Computed values

Task: estimate the r²SCAN+rVV10 with HSE06 band edges result for Ni at an interstitial site in Ge4SeS3 [P-1] (ordered alloy, under the most favorable growth conditions for the defect, Δμ_Ni = -0.74 eV relative to the elemental phase) (remark: a lower state may be missing; not checked against measurements).
Answer: defect formation energy at the valence band maximum (q = +2) 0.64 eV, defect formation energy at the valence band maximum (q = +1) 0.85 eV, defect formation energy at the valence band maximum (q = 0) 1.39 eV, defect formation energy at the valence band maximum (q = -1) 3.05 eV, defect formation energy at the valence band maximum (q = -2) 4.09 eV and formation energy with the Fermi level at midgap 1.39 eV

Q: What does r²SCAN with HSE06 band edges give for Au on Nb's site in B-Nb2O5 [C2/c] (in the growth that favours it most, with chemical potentials relative to the elements of 0 eV for Au and -7.36 eV for Nb) (remark: not checked against measurements)?
A: The defect formation energy at the valence band maximum (q = -2) is 8.92 eV, the defect formation energy at the valence band maximum (q = -3) is 11.98 eV, the defect formation energy at the valence band maximum (q = -4) is 15.21 eV and the formation energy with the Fermi level at midgap is 4.43 eV.

Q: What does r²SCAN with HSE06 band edges give for Ti on Al's site in InAl3As4 [P-43m] (an ordered alloy, in the growth that favours it most, with chemical potentials relative to the elements of -1.36 eV for Ti and -0.47 eV for Al) (remark: not checked against measurements)?
A: The defect formation energy at the valence band maximum (q = +1) is 0.67 eV, the defect formation energy at the valence band maximum (q = 0) is 1.53 eV, the defect formation energy at the valence band maximum (q = -1) is 3.22 eV and the formation energy with the Fermi level at midgap is 1.53 eV.

Task: estimate the r²SCAN with HSE06 band edges result for Mo at an interstitial site in MgZn7Se8 (magnesium zinc selenide) [F-43m] (ordered alloy, under the most favorable growth conditions for the defect, Δμ_Mo = 0 eV relative to the elemental phase) (remark: a lower state may be missing; not checked against measurements).
Answer: defect formation energy at the valence band maximum (q = +2) 1.26 eV, defect formation energy at the valence band maximum (q = +1) 2.64 eV, defect formation energy at the valence band maximum (q = 0) 4.80 eV and formation energy with the Fermi level at midgap 3.75 eV

Task: estimate the r²SCAN with HSE06 band edges result for a Si-on-In substitution in InAlP2 (indium aluminum phosphide) [P-4m2] (optimal growth conditions for doping, Si at 0 eV and In at -0.39 eV on a chemical-potential scale where the pure elements are 0) (remark: not checked against measurements).
Answer: defect formation energy at the valence band maximum (q = +1) -0.91 eV, defect formation energy at the valence band maximum (q = -1) 3.63 eV and formation energy with the Fermi level at midgap 0.22 eV

Task: estimate the r²SCAN with HSE06 band edges result for interstitial C in cubic Sc2O3 [Ia-3] (in the growth that favours it most, with chemical potentials relative to the elements of 0 eV for C) (remark: a lower state may be missing; not checked against measurements).
Answer: defect formation energy at the valence band maximum (q = -1) 9.06 eV and defect formation energy at the valence band maximum (q = -2) 13.39 eV

Q: What does r²SCAN with HSE06 band edges give for Er on Zr's site in monoclinic ZrO2 [P21/c] (in the growth that favours it most, with chemical potentials relative to the elements of -8.09 eV for Er and -9.04 eV for Zr) (remark: the guest's 4f shell is frozen; not checked against measurements)?
A: The defect formation energy at the valence band maximum (q = +1) is 1.02 eV.

Q: What does DFT-HSE06 give for an Ir-on-Bi substitution in Aurivillius-phase strontium bismuth tantalate [Cmc21] (atoms exchanged with reservoirs of the pure elements) (remark: an unsure finite-size correction; a hybrid suits this metal reservoir poorly; not checked against measurements)?
A: The defect formation energy at the valence band maximum (q = +6) is -3.66 eV.

Task: estimate the r²SCAN with HSE06 band edges result for a Pb-on-Al substitution in InAl7N8 (indium aluminum nitride) [Cm] (ordered alloy, 2a site coordinated by 4 N at an average distance of 1.91 Å, Δμ_Pb = 0 eV and Δμ_Al = -3.06 eV relative to the elemental phases) (remark: not checked against measurements).
Answer: defect formation energy at the valence band maximum (q = +1) 0.41 eV, defect formation energy at the valence band maximum (q = 0) 3.37 eV, defect formation energy at the valence band maximum (q = -1) 6.66 eV, defect formation energy at the valence band maximum (q = -2) 12.17 eV and formation energy with the Fermi level at midgap 2.68 eV

Task: estimate the r²SCAN with HSE06 band edges result for an Ir-on-Hf substitution in polar orthorhombic hafnia [Pca21] (optimal growth conditions for doping, Ir at -0.66 eV and Hf at -9.15 eV on a chemical-potential scale where the pure elements are 0) (remark: not checked against measurements).
Answer: defect formation energy at the valence band maximum (q = -4) 17.60 eV

Task: estimate the r²SCAN with HSE06 band edges + a polaron self-interaction correction result for a Na-on-Zn substitution in Zn4SeS3 [P-43m] (ordered alloy, under the most favorable growth conditions for the defect, Δμ_Na = -1.93 eV and Δμ_Zn = -1.64 eV relative to the elemental phases) (remark: not checked against measurements).
Answer: defect formation energy at the valence band maximum (q = 0) 1.67 eV

Task: estimate the r²SCAN with HSE06 band edges result for a Ni-on-Y substitution in yttrium aluminum garnet (YAG) (optimal growth conditions for doping, Ni at -1.31 eV and Y at -8.35 eV on a chemical-potential scale where the pure elements are 0) (remark: not checked against measurements).
Answer: defect formation energy at the valence band maximum (q = +1) 1.36 eV, defect formation energy at the valence band maximum (q = 0) 2.47 eV, defect formation energy at the valence band maximum (q = -1) 4.29 eV and defect formation energy at the valence band maximum (q = -2) 9.37 eV